Computed values

Compound & Symmetry & Method & Shear modulus [GPa] & Young's modulus [GPa] & Poisson ratio & Density [g/cm³] & Hydrostatic bulk modulus [GPa] & Universal anisotropy index \\
\hline
B6 Ni3 Sc2 & Cmmm, orthorhombic & r2SCAN meta-GGA & 149 & 363 & 0.22 & 5.21 & 213 & 0.06 \\
C4H10CdCl4F6N2 & C2/c & r2SCAN+rVV10 & 7.4 & 19.3 & 0.31 & 2.34 & 16.0 & 0.68 \\
O9 P3 Rh1 & Cc, monoclinic & r2SCAN meta-GGA & 47.1 & 116 & 0.24 & 3.56 & 71.6 & 0.67 \\
LaYbO3 & Pnma & r2SCAN meta-GGA & 68.8 & 179 & 0.30 & 8.10 & 150 & 0.07 \\
O1 Y1 & P3̄m1, trigonal & r2SCAN+rVV10 & 38.2 & 99.5 & 0.30 & 4.65 & 78.0 & 1.0 \\
Fe1 O4 Ru1 & P2₁/c, monoclinic & r2SCAN+U & 97.1 & 253 & 0.30 & 5.81 & 210 & 2.0 \\
Ba3 Ca1 O9 Sb2 & P3̄m1, trigonal & r2SCAN meta-GGA & 81.7 & 202 & 0.24 & 6.37 & 127 & 0.02 \\
SrV3O9 & C2221 & r2SCAN meta-GGA & 11.3 & 29.9 & 0.33 & 2.89 & 26.8 & 2.9 \\
Cr1 F6 Sr1 & R3̄, rhombohedral & r2SCAN+U & 8.4 & 20.9 & 0.24 & 3.53 & 12.3 & 45 \\
C₁₅H₁₃KN₂OS₂ & P1̄, triclinic & r2SCAN+rVV10 & 4.5 & 12.2 & 0.34 & 1.54 & 11.7 & 9.5 \\
Co2 Ho1 Si2 & I4/mmm, tetragonal & r2SCAN meta-GGA & 110 & 270 & 0.22 & 7.90 & 162 & 0.18 \\
La3 Sn4 & Cmcm, orthorhombic & r2SCAN meta-GGA & 33.1 & 83.2 & 0.26 & 6.75 & 56.7 & 0.21 \\